Simulation summary

Compound  Symmetry  Method  Rise of pressure for each kelvin at fixed volume and 300 K by PBEsol [MPa/K]
cubic K$_{2}$LiAlF$_{6}$  -  PBEsol  5.45
MgAlSiN$_{3}$  No. 4  PBEsol  2.07
calcite-type scandium borate  -  PBEsol  2.50
LiCo(CO3)2  P-31c  PBEsol  3.95
CsWSbO$_{6}$  No. 46  PBEsol  1.57
calcite-type gallium borate  -  PBEsol  3.61
strontium molybdate  No. 81  PBEsol  2.69
KCu4Se4  Cmmm  PBEsol  1.46
Cs$_{2}$KRhF$_{6}$ (cesium potassium rhodium fluoride)  No. 225  PBEsol  3.26
aluminum tetraoxycarbide  No. 9  PBEsol  0.96
ReRu  Pmma  PBEsol  5.99